Calculated properties

WAlO4 (space group C2/m, No. 12), Sb substitutional on W, sublattice concentration 1/6 by r2SCAN (remark: doubtful: it includes the strain energy of another functional's geometry) → substitution energy E_sub 2.8 eV
Cs2RbAlCl6 (space group Fm-3m, No. 225), neutral native Cl interstitial, 30-site supercell, all Δμ = 0 relative to the elemental phases by r²SCAN+rVV10 → energy of formation 0.9 eV